With BLYP, we obtain for the SrLaO4 (010) surface (space group Cm) (6.1 Å film) a density of states within about 0.2 eV of the Fermi energy of 1.273 states/eV per atom.